DFT results

According to PBEsol, Cu2SnSiP4 in Ama2, #40 (remark: doubtful: the average over energy may be far from the value at the Fermi level itself, and can even change the other way) has an average DOS within approximately ±0.4 eV of the Fermi level of 0.335 states/eV per atom.
According to r²SCAN+D3(BJ), SrHOI in P63mc, #186 has a calculated smallest valence-to-conduction band gap at the same k-point of 4.102 eV.
According to r²SCAN, A15 Zr3Sn has a formation enthalpy of -0.4 eV/atom.
At the PET-OMAD-S (machine-learned potential) level, scheelite SrWO4 in I41/a (-3.6% biaxial strain in the (110) plane) shows an elastic strain energy of 11.70 meV/atom and an average in-plane stress (tensile positive) of -3.252 GPa.
At the HSE06 level, Ti4MnMoNi2 in P4/mmm, #123 shows a formation enthalpy of -0.1 eV/atom.
According to r²SCAN+D3(BJ), HNiS2 in Pmn21, #31 has a formation enthalpy of -0.4 eV/atom.
At the MS0 level, Ni2Ag2Cu3Al3 in Cm, #8 shows an average DOS within approximately ±0.2 eV of the Fermi level of 0.378 states/eV per atom.
At the GAM level, Co2CuAl4 in R-3m, #166 (lattice fixed to that of Ir2CuAl4) shows a calculated band-gap energy of 0.0 eV.
At the PBEsol level, SrAg2GeS2Se2 in P1, #1 (-1% (010) biaxial strain) shows a cell volume per atom of 23 A^3/atom.
At the PET-OMat-S (machine-learned potential) level, Cs2Rb2AuBr2Cl in P2/m, #10 shows a Voigt–Reuss–Hill shear modulus of 5.53 GPa, a Hill Young's modulus EH of 14.11 GPa, a Hill-averaged Poisson ratio of 0.276, a longitudinal sound speed in the polycrystalline material of 2.185 km/s, a polycrystalline shear wave velocity of 1.216 km/s and a Debye temperature ΘD from the average sound velocity of 112.5 K.
According to PBEsol+SOC, Ti3Nb3Pd2 in R32, #155 has a calculated band-gap energy of 0.0 eV.
According to PBEsol, Fe6InGaB in P-6, #174 (non-spin-polarized) has a cell volume per atom of 11 A^3/atom.
According to r²SCAN+rVV10, HfSn4Se10 in P-3m1, #164 has a formation enthalpy of -0.7 eV/atom.
At the PBEsol+SOC level, MnGa2PO8 in Cmmm, #65 shows an average DOS within approximately ±0.4 eV of the Fermi level of 0.331 states/eV per atom, a largest atomic spin magnetic moment of 2.366 μ_B and a maximum absolute m_orb over all atomic sites of 0.017 μ_B.
At the TPSSh level, NaSrSb in P63/mmc, #194 (under uniaxial strain of +1% in the [1-100] direction) shows a cell volume per atom of 32 A^3/atom.
According to MACE-MPA-0 (machine-learned potential), Zr8NiRuGa2 in P422 has a K0 of 103 GPa.